Computed values

the aqueous cleavage of the Ge-S bond of Ge(OH)3-SGeH3 (a cluster model of sulfur-passivated germanium) by H3PO4 (3 additional explicit water molecules, 1 M etchant, associative pathway, not the lowest path found) was studied in r²SCAN-D4/SMD//B3LYP-D4 (remark: this method missed its lab check), where its overall free-energy barrier ΔG‡ (25 °C, largest climb from the reactants or any earlier minimum) equals 71.3 kJ mol⁻¹. Within LDA on r²SCAN+rVV10 geometries, a free-standing (010) film of 6 cation layers cut from monoclinic (P21/c) HfO2 (with 1 HF taken up on each face per 26 Å² cell) (remark: not checked against measurements) is found to have a γ_surf (mean of both faces, relative to the crystal and free HF at 0 K) of 0.35 J/m2, a formation energy relative to monoclinic P21/c bulk and gas-phase HF at 0 K of 96.2 meV per cation and an average adsorption energy E_ads per HF molecule, referenced to the clean slab (negative if favourable) of -2.272 eV. A surface Si atom (bonded to 3 C; 0.3 Å below the surface's top heavy atom; one of 8 alike) of bare 4H-SiC(11-20) was studied in r²SCAN on r²SCAN+rVV10 geometries, where its Q_Bader of Si (ground state) equals 2.59 e, its net Bader charge of the core-ionized silicon atom, core-hole charge included equals 1.79 e and its spread of the Si 2p3/2 initial-state shifts across like atoms (highest minus lowest) equals 0.28 eV. V_O defect in the interface region of HfO2 on Si(001) (bottom Si(001)/a-HfO2 interface #2, 6.6 Å into the a-HfO2, site bonded to 3 Hf) was studied in TASK (remark: one site in one model; one charge is only metastable; a lower structure may be missing; the same calculation in HSE06 missed its lab check), where its energy of the +2/+1 charge transition level above the valence-band maximum of silicon equals 1.32 eV and its energy of the +2/0 charge transition level above the valence-band maximum of silicon equals 1.16 eV. Within DD-r²SCAN, Ag on Ga's site in InGaZnO4 (P2/m) (with its cations ordered, net spin 1 μB at charge +1 and 0 μB at charge 0) (remark: from an extrapolated curve; such barriers missed their lab check, and real ones can be far lower) is found to have a classical barrier for electron capture at charge state +1 (configuration-coordinate diagram) of 1.03 eV. Within a collision-limit estimate on PBE0-D3(BJ), the gas-phase reaction BiCl2(OtBu) → BiCl2 + OtBu (remark: not checked against measurements) is found to have a log10(k∞,max/s⁻¹) at 200 °C of -7.3, a log10(k∞,max/s⁻¹) at 300 °C of -2.7 and a log10(k∞,max/s⁻¹) at 400 °C of 0.6. Within DFT-PBEsol, Al(Mo) in bcc Mo (remark: this method missed its lab check) is found to have a V_rel of -1.3 Å^3, a slope of the defect formation energy versus biaxial strain in the (110) plane (tensile positive) of 24 meV/% and a strain coefficient of the formation energy for uniaxial stress along [100], tension positive of 11 meV/%. Within scalar-relativistic r²SCAN, a free pair of neutral magnesium and arsenic atoms (lowest electronic state found, positive when As carries the partial positive charge) is found to have a dipole moment at a separation of 0.2 Å of -0.32 D, a dipole moment at a separation of 0.25 Å of -0.71 D, a dipole moment at a separation of 0.3 Å of -0.15 D, a dipole moment at a separation of 0.35 Å of 0.48 D, a dipole moment at a separation of 0.4 Å of 0.66 D and a dipole moment at a separation of 0.45 Å of 0.83 D.